First-principles data

Within LAK ΔSCF on r2SCAN geometries, an O atom (neighbours Ga at 1.87 Å (which has 4 O), Ga at 1.87 Å (4 O), In at 2.11 Å (5 O); 2.53 Å from the defect) at an O vacancy holding one H (charge +1; as H on metal; the missing O was bonded to 3 In and 1 Ga; nearest metals In at 2.1 Å, In at 2.2 Å, Ga at 2.3 Å, In at 2.3 Å and Ga at 3.3 Å) in amorphous InGaZnO4 (remark: not checked against measurements; a learned potential made the glass; without the cell's charged background, about 0.2 eV higher per unit of positive charge) is found to have an O 1s XPS binding energy shift vs. the mean over O atoms in the defect-free film of 0.93 eV. Within HSE06 ΔSCF on r2SCAN geometries, the O atom (of those within 4 Å) whose 1s level changes most at interstitial H (charge -1) in amorphous In-Ga-Zn oxide (In:Ga:Zn = 3:1:1) (remark: not checked against measurements; a learned potential made the glass; without the cell's charged background, about 0.2 eV higher per unit of positive charge; most sites include a lasting rearrangement of the glass; most sites probably have a lower form) is found to have an average O 1s chemical shift from the mean oxygen binding energy in the defect-free film (16 sites) of -0.40 eV, an O 1s BE shift vs. the defect-free film's O mean (lowest of 16 sites) of -0.92 eV and an O 1s chemical shift with respect to the average O 1s binding energy in the defect-free film, highest of 16 sites of 0.72 eV. Within LAK ΔSCF on r2SCAN geometries, an O atom (neighbours Zn at 1.86 Å (which has 4 O), Zn at 1.86 Å (5 O), In at 2.07 Å (6 O); 2.75 Å from the defect) at interstitial H (charge -1; as H on metal; nearest metals Zn at 1.6 Å, In at 1.9 Å, In at 3.0 Å, Zn at 3.3 Å and Zn at 3.3 Å) in amorphous phase of In-Ga-Zn-O with 2:2:1 cation stoichiometry (remark: not checked against measurements; a learned potential made the glass; usually not the lowest form at this charge; includes a lasting rearrangement of the glass; without the cell's charged background, about 0.2 eV higher per unit of positive charge) is found to have an O 1s XPS binding energy shift vs. the mean over O atoms in the defect-free film of -0.88 eV. Within HSE06 ΔSCF on r2SCAN geometries, an O atom (neighbours Ga at 1.84 Å (which has 4 O), Ga at 1.92 Å (4 O), In at 2.25 Å (6 O); 2.44 Å from the defect) at interstitial H (charge -1; as H on metal; nearest metals Ga at 1.6 Å, Ga at 2.5 Å, Ga at 2.5 Å, In at 2.9 Å and Ga at 3.2 Å) in amorphous In-Ga oxide (In:Ga = 1:1) (remark: not checked against measurements; a learned potential made the glass; usually not the lowest form at this charge; without the cell's charged background, about 0.2 eV higher per unit of positive charge) is found to have an O 1s XPS binding energy shift vs. the mean over O atoms in the defect-free film of 0.34 eV.